SevenNet-0 (machine-learned potential) gives Pt3PdGeSi3 (Pm) an enthalpy of formation of -0.62 eV/atom.

DFT-PBE predicts that SrBaTi₂O₆ (Fm-3m) has an enthalpy of formation of -3.08 eV/atom.

PBEsol+D3(BJ) predicts that B₃P₂As (Imm2) (remark: doubtful: it includes the strain energy of another functional's geometry) has an enthalpy of formation of -0.30 eV/atom.

DFT (r2SCAN) gives Eu₃PBi (P-6m2) an enthalpy of formation of -0.93 eV/atom.